Calculated properties

- cubic Na$_2$LiRhH$_6$ (110) surface in Fm$\bar{3}$m, 5.1 Å film: WC IP 5.0 eV
- HgZnS$_2$, (110) film, about 8 Å thick (on the ordered crystal's own axes): LDA IP 5.9 eV
- monoclinic CuHgInTe$_3$ (010) surface in Cm, 4.4 Å film: HISS IP 5.6 eV
- calcium peroxide, (001) film, about 14 Å thick, with Mg for the outermost Ca: HLE16 IP 6.5 eV
- orthorhombic CdZnSSe (110) surface in Pmn2$_1$, 14.0 Å film: r²SCAN+SOC IP 6.0 eV
- K2Ti2O5 in C2/m, (010) surface, 3.8 Å film: r²SCAN+D3(BJ)-ATM IP 4.9 eV
- monoclinic AgZnGaTe$_3$ (010) surface in Cm, 4.3 Å film: r²SCAN IP 5.4 eV
- CaPS3 in R-3, sheet, 4 layers: r²SCAN+D3(BJ) IP 7.1 eV
- monoclinic RaCoN$_3$ (010) surface in C2/m, 4.5 Å film: HISS IP 2.7 eV
- monoclinic USb$_2$O$_6$ in C2/m, sheet, 2 layers: r²SCAN+D3(BJ) IP 6.2 eV
- PdSe$_6$I$_2$, sheet: HSE06+D3(BJ) IP 6.2 eV
- trigonal Hf$_3$S$_2$SeTe$_3$ in P31m, sheet, 1 layer: optB88-vdW (remark: doubtful) IP 4.9 eV
- orthorhombic InAl$_2$AsSb$_2$ (010) surface in Imm2, 19.4 Å film: HSE06 IP 5.3 eV
- Pb2CdS3 in Cmcm, (001) surface, 11.7 Å film: HSE12 IP 5.0 eV
- orthorhombic BaMg$_2$S$_3$ (010) surface in Immm, 7.7 Å film: r²SCAN IP 4.7 eV
- In2HfO5 in Cmcm, (001) surface, 16.1 Å film: PBEsol IP 6.1 eV
- Bi$_2$Sb$_2$Se$_3$Te$_3$, neutral antisite Bi on the Te sublattice (3-fold site) in a sheet, 20-atom cell: TASK (remark: doubtful) IP 4.9 eV
- hexagonal CaCuSb (11$\bar{2}$0) surface in P6$_3$/mmc, 8.8 Å film: r²SCAN IP 4.0 eV
- orthorhombic MgZnTe$_2$ (010) surface in Pna2$_1$, 4.4 Å film: HSE06 IP 6.4 eV
- monoclinic Al$_2$V$_2$O$_7$ (001) surface in C2/c, 9.7 Å film: LDA+U IP 6.1 eV
- MgHg2Te3 in Cc, (010) surface, 13.7 Å film: r²SCAN IP 5.3 eV
- stibnite Sb2S3 in Pnma, sheet, 1 layer: r²SCAN+D3(BJ) IP 5.6 eV
- CdSbO2Cl in P21/m, (110) surface, 6.6 Å film: SG4 IP 6.3 eV
- monoclinic Al$_5$P$_4$Sb (010) surface in Cm, 4.0 Å film: PBEsol IP 5.7 eV